[r2SCAN] AlMnFe2 (F-43m): unscreened Drude ħω_p = 5.50 eV, lowest-energy plasmon = 16.46 eV, localized surface plasmon resonance quality factor −ε1/ε2 at 633 nm = 0.04, αs (opaque sample) = 41 %, daylight transmission at 10 nm thickness = 29 %, mean interband ε″ (800–2500 nm) = 25